| formula | space group | functional | remark | total magnetic moment per atom [μB per atom] |
|---|---|---|---|---|
| NiScO3 | R3, no. 146 | revTPSS | doubtful: the cells may be in different spin or electronic states, so their differences needn't come from the stated change | 0.20 |
| V5Co4As4 | I4/m | GGA-PBE | - | 0.00 |
| Co3NiSiPb | P3m1, no. 156 | LDA | - | 0.14 |
| CuCo2 | I4/mmm, no. 139 | r2SCAN+rVV10 | - | 1.20 |